IrSi (space group Pnma), Ni on Si's site by PBEsol on r²SCAN geometries (remark: not checked against measurements) → Ni impurity formation energy, referenced to bulk Ni and bulk Si 2.83 eV
gaseous TiF4(NCMe), name: (acetonitrile)tetrafluorotitanium by B2GP-PLYP-D3(BJ)//ωB97X-D3(BJ) (remark: not checked against measurements; the ion may have a lower form) → adiabatic electron affinity (anion is a weakly bound complex of fragments) 1.59 eV
reaction HI* → H* + I* on Ru(0001) precovered with 1.3 dmpd per nm², 1.59 nm² cell, dmpd: 2,4-dimethylpentadienyl by rev-vdW-DF2 (remark: this method missed its lab check on clean surfaces' barriers; an adsorbed state may be short-lived; the saddle is mainly another motion than the bond's breaking) → E_a from the adsorbed reactant 0.24 eV
ZrO2/SiO2 on a (001)-oriented silicon substrate, O atom (bonded to 2 Si at 1.61 to 1.70 Å with an angle of 160°; 1.7 Å from the defect's centre; at the Si/SiO2 interface at the channel's lower face) at a Si dangling bond (backed by two Si and one O) (charge -1; 0.1 Å into the Si from the Si/SiO2 interface at the channel's lower face) in a stack by HSE06 ΔSCF (remark: atoms' shifts narrowly missed their lab check; one small model of the interface) → O 1s CLS vs. the average BE in the interior of the defect-free a-SiO2 layer atop the channel -2.25 eV
rupture of the Si–N linkage of Si(NHSiH3)2(NH2)-NH2, a molecular model of silicon nitride, by HF together with HCl in aqueous medium, 3 further explicit waters, etchant at 1 mol/L, its parts already together, an alternative to the lowest path found, associative path by ωB97M-V/C-PCM//B3LYP-D4 (remark: this method missed its lab check; ωB97M-V's Si-N barriers are far below those from measured etch rates) → Gibbs free energy of activation ΔG‡ at 25 °C for the greatest climb from the reactants or any previously reached minimum 48.0 kJ mol⁻¹
p(2×2)-reconstructed Si(100) slab (initially adsorbate-free, tilted dimers) with Br added at a surface density of 3.4 nm⁻², recoil ejection of SiBr from the surface, kick along the outward normal to the group SiBr as a whole, which has 3 Si-Si bonds to the surface and whose Si lies 2.08 Å below the highest atom, 1.18 nm² cell at 0 K by r2SCAN meta-GGA → mean d_Si-Si to the surface prior to the kick 2.38 angstrom, intragroup Si-Br bond length before the kick 2.23 angstrom, net charge of the group from Bader analysis before the impulse -0.02 e
gaseous SiH2(OH)2, name: dihydroxysilane by binary-encounter-Bethe (BEB) theory on Hartree-Fock orbitals with an ωB97M-V threshold (remark: this method missed its lab check) → total electron ionization (EI) cross-section maximum 6.77 Å²
non-crystalline In–Ga–Zn oxide with [In]:[Ga]:[Zn] = 2:3:1, O atom (bonded to 2 In and 2 Zn; 3.60 Å from the defect) at an O vacancy (charge 0; the missing O was bonded to 1 In, 1 Ga and 2 Zn; nearest metals Ga at 1.3 Å, Zn at 1.8 Å, Zn at 1.9 Å, In at 2.4 Å and In at 3.3 Å) by HSE06 on r²SCAN geometries (remark: such values missed their lab check; a learned potential made the glass) → ¹⁷O quadrupolar coupling constant C_Q -2.25 MHz
an extra Ni atom in amorphous TiSi2O6, mean over cells' lowest sites by PBEsol on r²SCAN geometries (remark: not checked against measurements; a learned potential made the glass; an electronic state is unsure) → (+1/0) charge transition level above the VBM 1.91 eV
beta-silicon nitride, complex of titanium on the silicon site and carbon on the silicon site, charge -3, spin 1/2, about C1 symmetry, nucleus: Si with 4 N at 1.67 to 1.76 Å, 3.32 Å from the atom with the most spin by HSE06 hybrid DFT → N↑ − N↓ in the atom's Voronoi cell 0.005 electrons, s-orbital spin population in the atom's PAW sphere 0.002 electrons, p-projected spin magnetization within the atom's PAW sphere 0.003 electrons
a-InGaO (In:Ga = 2:1), In atom (bonded to 6 O; to 5 O without the defect; 2.71 Å from the defect) at interstitial H (charge +1; as a hydroxyl; nearest metals In at 2.5 Å, In at 2.6 Å, In at 2.7 Å, In at 2.7 Å and Ga at 3.2 Å) by r2SCAN meta-GGA (remark: not checked against measurements; a learned potential made the glass; without the cell's charged background, about 0.2 eV higher per unit of positive charge; with the core hole its sign may differ) → ΔE_B(In 1s, initial state) with respect to the pristine-film In average -0.19 eV, defect-induced initial-state shift in the In 1s binding energy of the same atom -0.03 eV
Cl on O's site in amorphous In-Ga-Zn oxide (In:Ga:Zn = 3:1:1), at an O site originally bonded to In at 2.06 Å, In at 2.06 Å, In at 2.17 Å by DD-PBE0 (remark: a learned potential made the glass; not checked against measurements; one site in one model) → Fermi level, counted upwards from the conduction band minimum, at which the ion takes two electrons and parts into a neutral O vacancy and a distant ion (charge +1) 0.09 eV
TaBr(ads) → Ta(ads) + Br(ads) on Al3Ta(110) (Al termination) with 6.5 Al nm⁻² preadsorbed, 1.4 nm² cell by r²SCAN+rVV10//rev-vdW-DF2 (remark: the same calculation in rev-vdW-DF2 missed its lab check on clean surfaces' barriers; the barrier may be too high, as the path starts above the reactants' lowest state; the surface itself rearranges) → E_a from the adsorbed reactant 1.15 eV, transition-state energy relative to that on the clean surface, both referenced to the gas phase -0.50 eV
the reactant complex of the gas-phase protolysis MoH2Cp2 + CH3CH2OH → MoH(CH3CH2O)Cp2 + H2, singlet by PW6B95-D3(BJ)//ωB97X-D3(BJ) (remark: not checked against measurements) → H(298 K) − ΣH(free reactants, 298 K) -28.8 kJ mol⁻¹
zinc-blende boron phosphide, strontium on the boron site by r²SCAN with HSE06 band edges (remark: this method missed its lab check) → highest thermodynamically stable charge state 1 e, lowest stable charge state -1 e
IGZO, O knock-on, layered, Ga/Zn-ordered structure, axes b < a < c, bonded to 1 Ga and 3 In, 182-atom cell at 0 K, kicked along [-1 0.76 0.51], 20° from pointing at a bonded neighbour, on a line that passes 0.8 Å from the In atom 2.1 Å ahead by r²SCAN molecular dynamics → highest kinetic energy reached by any atom except the primary knock-on atom after a recoil of 11.9 eV 2.3 eV, highest kinetic energy reached by any atom except the primary knock-on atom after a recoil of 17.2 eV 3.5 eV, highest kinetic energy reached by any atom except the primary knock-on atom after a recoil of 20.6 eV 4.2 eV, highest kinetic energy reached by any atom except the primary knock-on atom after a recoil of 24.8 eV 5.1 eV, highest kinetic energy reached by any atom except the primary knock-on atom after a recoil of 27.1 eV 5.6 eV
reactant complex of the gas-phase oxidative addition Pt(CH3)2(cod) + HF → PtH(CH3)2(cod)F, singlet; cod: 1,5-cyclooctadiene by r²SCAN-D4//ωB97X-D3(BJ) (remark: not checked against measurements) → H(298 K) − ΣH(free reactants, 298 K) -35.6 kJ mol⁻¹
bare Pt(111) surface, ordered monolayer of the phosphonic acid C12H24F3O3P (R-PO(OH)2 → RPO3H* + ½ H2, R = 12,12,12-trifluorododecyl), 4.28 molecules per nm², 2 per cell by rev-vdW-DF2 (remark: this kind of calculation missed its lab check; such tilts were far too large) → average tilt of the tails away from the perpendicular to the surface 38.5 degrees
monoclinic ZrO2(001) fluorinated with 7.5 bridging F/nm², recoil ejection of O from the surface, kick along the outward normal to the O atom, which has 3 O-Zr bonds to the surface and lies 1.75 Å below the highest atom, 1.07 nm² cell at 0 K by PBEsol on r²SCAN geometries (remark: not checked against measurements) → single-point removal energy of neutral O with no geometry optimization 9.93 eV
HfO2 on In2O3 (both amorphous), Hf atom (bonded to 6 O at 2.01 to 2.60 Å; 2.4 Å from the defect's centre; 0.6 Å into the amorphous HfO2 from the interface) at an O vacancy (charge +2; at the interface) in a stack by HSE06 ΔSCF (remark: atoms' shifts narrowly missed their lab check; one small model of the interface; includes a wider rearrangement of the stack; the frozen core made Hf's shifts 21% too large in test molecules) → ΔE_B(Hf 4f) relative to the same atom in the defect-free system 0.49 eV
bulk SnF4 crystal (space group I4/mmm), etch reaction SnF4(s) + 3 H2(g) → SnH3F(g) + 3 HF(g) by rev-vdW-DF2//r²SCAN+rVV10 (remark: only r2SCAN+rVV10 has a lab check's verdict) → overall ΔE per removed atom 2.41 eV
a-InZnO (In:Zn = 1:3), O atom (bonded to 1 In and 3 Zn; 3.02 Å from the defect) at an O vacancy (charge 0; the missing O was bonded to 1 In and 3 Zn; nearest metals Zn at 1.6 Å, Zn at 1.8 Å, Zn at 1.8 Å, In at 2.6 Å and Zn at 3.1 Å) by r2SCAN meta-GGA (remark: not checked against measurements; a learned potential made the glass; with the core hole its sign may differ) → ΔE_B(O 1s, initial state) with respect to the pristine-film O average 0.11 eV, defect-induced initial-state shift in the O 1s binding energy of the same atom -0.12 eV
B3 aluminum phosphide, silver on the aluminum site by r2SCAN meta-GGA → net atomic charge of Ag from Bader analysis, defect charge state +1 0.22 e, net atomic charge of Ag from Bader analysis, defect charge state -2 0.10 e
bare CoO(100) surface, reaction Co* + 2 H(Me2amd)(g) → Co vacancy holding 2 H + Co(Me2amd)2(g) (Me2amd = N,N'-dimethylacetamidinate) at a top Co atom (originally bonded to 5 O), 1.42 nm² cell by HSE06-D3(BJ)//r²SCAN+rVV10 (remark: r2SCAN+rVV10 missed its lab check on which materials etch; a structure isn't fully relaxed; another spin state is close in energy) → overall ΔE per removed atom 1.24 eV
GaAlAs2 (space group P-4m2) in which Cd replaces 3.12% of the Al atoms (3.4×10²⁰ cm⁻³), ordered alloy, periodic array of neutral dopants, at the undoped r2SCAN lattice, no spin-orbit coupling by TASK on r²SCAN geometries (remark: not checked against measurements) → Γ-valley energy relative to the conduction band minimum in the undoped host 0.161 eV, change from undoped to doped in the band-edge-referenced energy of the conduction valley at k = 0 -0.006 eV, conduction valley energy at k = 0.94·M (from Γ) relative to the CBM in the undoped host 0.354 eV, change on doping in the energy of the conduction valley at 0.94 of the way from Γ to M relative to the band edge 0.008 eV
wurtzite gallium nitride, complex of indium on the gallium site and boron on the gallium site, charge 0, atom: N with 1 B at 1.62 Å, 2 Ga at 1.98 to 1.99 Å and 1 In at 2.14 Å, 1.6 Å from the defect by PBEsol ΔSCF on r²SCAN geometries (remark: such values missed their lab check) → binding-energy shift of the N 1s photoemission peak from its position in the defect-free material 0.05 eV
rock-salt magnesium oxide, complex of titanium on the magnesium site and aluminum on the magnesium site, charge 0, spin 3/2, about C2v symmetry, nucleus: Al with 6 O at 1.91 to 1.99 Å, part of the defect, 3.0 Å from the atom with the most spin by DD-PBE0 on HSE06 geometries → ²⁷Al quadrupolar coupling constant 2.70 MHz, N↑ − N↓ in the atom's Voronoi cell 0.011 electrons
TaCl5* → TaCl4* + Cl* on Ta-precovered, Si-terminated TaSi2(10-12) (17.7 Ta/nm²), 1.53 nm² cell by optB88-vdW//rev-vdW-DF2 (remark: the same calculation in rev-vdW-DF2 missed its lab check on clean surfaces' barriers; the surface itself rearranges; an adsorbed state may be short-lived; it may split as it lands; the layer has a lower arrangement that the search missed) → E_a from the adsorbed reactant 0.41 eV
Au (space group Fm-3m), Re on Au's site next to a vacancy of Au, in the lowest form on its migration path by r2SCAN meta-GGA → local magnetic moment on the solute atom 2.2 μ_B, defect-induced change in total magnetic moment 3.0 μ_B
bare monoclinic HfO2(001), F atom (bonded to C; F-C 1.43 Å; one of 2 alike) of intact adsorbed hexafluorobutadiene, coverage 0.95 per nm² by HSE06 ΔSCF on r²SCAN+rVV10 geometries (remark: its lab check passed, but had no case like this; the surface is metastable, as it has a lower form; at best metastable, as a reacted form is lower; a bond of the surface opens) → F 1s BE (vs. E_vac of the adsorbate-free surface, one-point calibration to experiment) 691.37 eV
non-crystalline In–Ga–Zn oxide with [In]:[Ga]:[Zn] = 5:1:3, O atom (bonded to 3 In and 1 Zn; 2.83 Å from the defect) at interstitial H (charge -1; as H on metal; nearest metals In at 2.0 Å, In at 2.0 Å, Zn at 2.6 Å, Zn at 3.0 Å and Ga at 3.2 Å) by r2SCAN meta-GGA (remark: not checked against measurements; a learned potential made the glass; usually not the lowest form at this charge; without the cell's charged background, about 0.2 eV higher per unit of positive charge; with the core hole its sign may differ) → ΔE_B(O 1s, initial state) with respect to the pristine-film O average 0.16 eV, defect-induced initial-state shift in the O 1s binding energy of the same atom -0.10 eV
WO(NH2)3Cl + NH3 → WO(NH2)4 + HCl (gas-phase protonolysis) by transition-state theory with Eckart tunneling on ωB97M-V//ωB97X-D3(BJ) (remark: this method missed its lab check on rates) → log10 rate constant (cm3 molecule-1 s-1, 100 °C, high-P limit) -23.5, log10 rate constant (cm3 molecule-1 s-1, 200 °C, high-P limit) -21.1, log10 rate constant (cm3 molecule-1 s-1, 300 °C, high-P limit) -19.6, log10 rate constant (cm3 molecule-1 s-1, 400 °C, high-P limit) -18.6